Calculated properties

Task: estimate the r2SCAN result for the (310) surface of tetragonal Al2Ag9Ca [#141].
Answer: surface energy σ 1.0 J/m2

Q: What does PBEsol+DMFT at 600 K give for tetragonal V4CaO9 [#85]?
A: The magnetic-ion PDOS normalized to the total DOS at the poorer DMFT gap edge (0 when the gap is absent or determined by a wide band) is 81 %.

Task: estimate the HSE06 result for orthorhombic V2SrO5 [#59].
Answer: net spin moment 0.0 μB per atom

Task: estimate the r2SCAN+rVV10 result for wurtz-stannite CdAg2SiS4.
Answer: shear modulus 15 GPa and Young's modulus of elasticity 42 GPa